Simulation summary

Within PBE+D3(BJ), diamond-cubic Ge(001) (21.3-Å-thick slab passivated with hydrogen) is found to have an electron affinity of 3.88 eV.
Within HSE06, a free-standing 2D crystal of InTe is found to have an electron affinity of 3.64 eV.
Within PBE, HfO2(100) [No. 29] (film thickness 5.3 Å) is found to have an electron affinity of 3.12 eV. Measurements on HfO2 (phase not stated) find an electron affinity of 2.7 eV.
A free-standing 2D crystal of Pt3Se4S2 was studied in revPBE, where its electron affinity equals 4.15 eV.
Within PBE, ordered InP0.5As0.5(11-20) [No. 160] (film thickness 6.4 Å) is found to have an electron affinity of 4.42 eV.
The (11-20) surface of Al4PAs2Sb [R3m] (10.2 Å film) was studied in revTPSS, where its electron affinity equals 4.56 eV.
Within PBEsol, a neutral sulfur-on-tungsten antisite in a sheet of WS2 (36-atom simulation cell) is found to have an electron affinity of 4.84 eV.
Si2CGe(11-20) [No. 156] (film thickness 3.4 Å) was studied in PBE, where its electron affinity equals 4.20 eV.
The (110) surface of zinc-blende InSb [F-43m] (11.7 Å film) was studied in LDA, where its electron affinity equals 4.33 eV. Experimentally, it has an electron affinity of 4.59 eV (single crystal, (110) face, photoelectric threshold minus gap).
A free-standing 2D crystal of ordered BiSbSe1.5Te1.5 [No. 8] (2L) was studied in LDA (remark: doubtful), where its electron affinity equals 5.18 eV.
orthorhombic KCNS(010) (film thickness 6.6 Å) was studied in PBE, where its electron affinity equals 1.75 eV.
Al2YN3(10-10) [No. 164] (film thickness 13.4 Å) was studied in PBE, where its electron affinity equals 1.94 eV.
SnPbO2(110) [No. 74] (film thickness 3.9 Å) was studied in HSE06@PBE, where its electron affinity equals 3.28 eV.
A free-standing 2D crystal of SnCdCl6 was studied in PBE, where its electron affinity equals 4.99 eV.
Within PBE, m-ZrO2(001) (film thickness 10.4 Å) is found to have an electron affinity of 3.39 eV. Experiment gives ZrO2 (phase not stated) an electron affinity of 2.5 eV.
The (11-20) surface of LaLuO3 [P3m1] (7.5 Å film) was studied in SCAN, where its electron affinity equals 1.07 eV.